GGA-PBEsol predicts that the neutral Se self-interstitial (Seᵢ) in zinc-blende magnesium selenide (32 atoms per supercell) has a largest displacement of a host atom of 1.225 Å. GGA-PBEsol predicts that a neutral Cu interstitial in Mg3Se2Te in P-3m1 (54-atom cell) has a largest displacement of a host atom of 0.200 Å. GGA-PBE predicts that a neutral O interstitial in InAu7O4 in C2/m (36-atom cell) has a largest displacement of a host atom of 2.082 Å. GGA-PBE predicts that a neutral Zr-on-Ti antisite in Pb3ZrTi2O9 in Cmm2 (30-atom cell) has a largest displacement of a host atom of 0.135 Å. GGA-PBEsol gives the neutral O self-interstitial (Oᵢ) in aluminum(III) oxide in No. 148 (40 atoms per supercell) a largest displacement of a host atom of 0.476 Å. GGA-PBE predicts that the neutral O self-interstitial (Oᵢ) in cuprite (red copper oxide) (24 atoms per supercell) has a largest displacement of a host atom of 0.393 Å. GGA-PBE gives a neutral H interstitial (Hᵢ) in Si₇C in No. 215 (32 atoms per supercell) a largest displacement of a host atom of 1.765 Å. r2SCAN meta-GGA predicts that the neutral O vacancy (VO) (site 2 of 4) in SnSiO₄ in No. 4 (24 atoms per supercell) has a largest displacement of a host atom of 0.580 Å.